With PET-MAD-S 1.6 (machine-learned potential), we obtain for Mo₃WC₄ (Imm2) (+3% shear strain between [001] and [010]) a ΔE vs. the undeformed cell of 4.155 meV atom⁻¹ and a shear stress σs of 4.592 GPa. With GGA-PBEsol, we obtain for GeSi₃O₈ (Pmmm) (+1.5% shear strain between [001] and [100]) a ΔE vs. the undeformed cell of 1.129 meV atom⁻¹ and a shear stress σs of 2.926 GPa. With PET-OMAD-S+D3(BJ) (machine-learned potential), we obtain for Sn₂SSe₃ (Pm) (+0.8% uniaxial strain along [001]) a ΔE vs. the undeformed cell of 0.351 meV atom⁻¹ and a uniaxial stress (tension positive) of 0.639 GPa. With MACE-MPA-0 (machine-learned potential), we obtain for Cu4Mn4PAs3 (Amm2) (+2% biaxial strain in the (001) plane) (remark: not the ground state) a ΔE vs. the undeformed cell of 2.477 meV atom⁻¹ and a mean in-plane stress σ∥ (positive = tensile) of 1.385 GPa. With PET-MAD-S 1.6 (machine-learned potential), we obtain for Ge₇SeTe₆ (R3) (-1.2% biaxial strain in the (0001) plane) a ΔE vs. the undeformed cell of 1.634 meV atom⁻¹ and a mean in-plane stress σ∥ (positive = tensile) of -0.787 GPa. Calculations on Sn2PbSi (Pmm2) (+0.75% biaxial strain in the (001) plane) with DFT-LDA yield a ΔE vs. the undeformed cell of 0.863 meV atom⁻¹ and a mean in-plane stress σ∥ (positive = tensile) of 0.594 GPa. Calculations on AlNbTiC (P3̄m1) (+1.2% uniaxial strain along [0001]) with PET-OMAD-S (machine-learned potential) yield a ΔE vs. the undeformed cell of 1.317 meV atom⁻¹ and a uniaxial stress (tension positive) of 2.623 GPa. With SevenNet-l3i5 (machine-learned potential), we obtain for Nb2ZrO6 (Immm) (-2.25% biaxial strain in the (001) plane) a ΔE vs. the undeformed cell of 10.11 meV atom⁻¹ and a mean in-plane stress σ∥ (positive = tensile) of -6.821 GPa. With DFT-LDA, we obtain for AlB₃Sb₄ (P4̄3m) (+4.5% shear strain between [001] and [110]) (remark: doubtful: it includes the strain energy of another functional's geometry) a ΔE vs. the undeformed cell of 8.173 meV atom⁻¹. Calculations on beta-silicon nitride (-0.5% uniaxial strain along [0001]) with GGA-PBE yield a ΔE vs. the undeformed cell of 0.430 meV atom⁻¹ and a uniaxial stress (tension positive) of -2.460 GPa. With rigid-ion Morse (force field), we obtain for ilmenite NiTiO3 (R-3) (-1.2% biaxial strain in the (0001) plane) a ΔE vs. the undeformed cell of 4.015 meV atom⁻¹ and a mean in-plane stress σ∥ (positive = tensile) of -5.226 GPa. Calculations on FeNiSi2 (P21) (-3% biaxial strain in the (001) plane) with GGA-PBE yield a ΔE vs. the undeformed cell of 25.56 meV atom⁻¹ and a mean in-plane stress σ∥ (positive = tensile) of -12.63 GPa. With GGA-PBEsol, we obtain for Ta₂Se₈I (I422) (+1.6% biaxial strain in the (001) plane, other dimensions held) a ΔE vs. the undeformed cell of 2.285 meV atom⁻¹ and a mean in-plane stress σ∥ (positive = tensile) of 0.812 GPa. With rVV10, we obtain for a nanosheet of tungsten disulfide (WS₂) (+1.5% biaxial strain in its plane) a ΔE vs. the undeformed cell of 6.752 meV atom⁻¹ and an average in-plane stress (tensile positive) of 2.403 N/m. With Tersoff (force field), we obtain for Ge₇Si₃ (R3m) (-1.6% biaxial strain in the (10-10) plane) a ΔE vs. the undeformed cell of 6.543 meV atom⁻¹ and a mean in-plane stress σ∥ (positive = tensile) of -3.073 GPa. Calculations on zirconium tetrachloride (ZrCl₄) (P2/c) (+2.4% shear strain between [001] and [010]) with PET-MAD-S 1.6+D3(BJ) (machine-learned potential) yield a ΔE vs. the undeformed cell of 0.531 meV atom⁻¹ and a shear stress σs of 0.256 GPa.